DFT results

Pd3AgCu2Au2 [R3m], in the Ni3AgCu2Au2 lattice by HSE06 -> computed energy gap 0.00 eV
chalcopyrite AGSe, under 2 GPa pressure by rMGGAC (remark: doubtful: the run may have ended in a false, metastable or unconverged electronic or spin state) -> computed energy gap 1.87 eV; vs expt.: AgGaSe2 (chalcopyrite, I-42d) at ambient pressure: band gap 1.83 eV (300 K)